{"compound": "θ-alumina", "system": "Al vacancy defect next to H at an interstitial site, charge -1, spin 1/2, on the Al site with 4 O at a mean 1.77 Å, about Cs symmetry, nucleus: Al with 4 O at 1.73 to 1.79 Å, 3.19 Å from the atom with the most spin", "method": "r2SCAN on HSE06 geometries", "remark": "the sign means little, as η is near 1", "quadrupole coupling eQVzz/h of ²⁷Al [MHz]": -4.95}
{"compound": "wurtzite AlN", "space_group": "P63mc", "system": "Be on Al's site next to Mg on Al's site, charge -1, spin 1/2, about Cs symmetry, nucleus: Al with 4 N at 1.87 to 1.92 Å, 2.79 Å from the atom with the most spin", "method": "r2SCAN on HSE06 geometries", "remark": "the sign means little, as η is near 1", "quadrupole coupling eQVzz/h of ²⁷Al [MHz]": 3.78}